Computed values

Calculations on the reaction HfCp2Me2 → C12H15Hf* + H* (by C-H scission; HfCp2Me2 = bis(cyclopentadienyl)dimethylhafnium) at a full inhibitor layer of butanethiol (bound by BuSH → C4H9S* + ½ H2; 5.7 per nm²), less one molecule per cell, on bare Ru(0001) (1.57 nm² cell) with rev-vdW-DF2//r²SCAN+rVV10 (remark: not checked against measurements; an unconfirmed saddle; the inhibitors move aside, over an unknown barrier) yield a transition-state energy (relative to the separated reactants) of 1.54 eV, an activation barrier (from the adsorbed state) of 2.15 eV and a shift of the transition-state energy by the inhibitor (inhibited less uninhibited surface, each at its best site) of 2.57 eV. Calculations on the reaction Ru(C6H6)(chd·H)* + H2 → Ru(chd·H)(H2)* + C6H6 (with the co-reactant's H-H bond parted) on amorphous HfO₂ (6.7 OH per nm²) after chemisorption of Ru(C₆H₆)(chd) as O-Ru(C₆H₆)(chd·H)* at O-H* sites, with no ligand released (1.19 nm² supercell) with r²SCAN+rVV10 (remark: not checked against measurements; a lower path may exist; a structure isn't fully relaxed; one patch of a glass that a learned potential made; the saddle may be that of another motion) yield an activation barrier (from the adsorbed state) of 1.43 eV and a transition-state energy (relative to the separated reactants) of 1.30 eV. Calculations on the reaction C6H5S* + H2 → PhSH + H* at a full inhibitor layer of benzenethiol (bound by PhSH → C6H5S* + ½ H2; 2.8 per nm²) on TiN (100), bare (1.78 nm² surface unit cell, gas-phase pressure of 10 Pa) with transition-state theory on r²SCAN+rVV10 (remark: this method missed its lab check on layers' densities and losses; other bonds change too; the loss may only thin the layer) yield a log10 of the net rate per site in s⁻¹, ignoring competing reactions (150 °C) of -18.5, a log10 of the net rate per site in s⁻¹, ignoring competing reactions (250 °C) of -13.4, a log10 of the net rate per site in s⁻¹, ignoring competing reactions (350 °C) of -10.0 and a log10 of the net rate per site in s⁻¹, ignoring competing reactions (450 °C) of -7.6. With transition-state theory on optB88-vdW//r²SCAN+rVV10, we obtain for MoO2Cl2 adsorbed on a full inhibitor layer of aniline (bound by aniline → C6H6N* + ½ H2; 3.5 per nm²), less one molecule per cell, on O-precovered W(110) (θ = 0.5 ML, threefold hollows, 2×1 structure) (1.70 nm² surface unit cell, gas-phase pressure of 10 Pa) (remark: not checked against measurements; with estimated vibrations) a log10 of the equilibrium fractional coverage by the intact molecule, ignoring reactions (400 °C) of 0.0.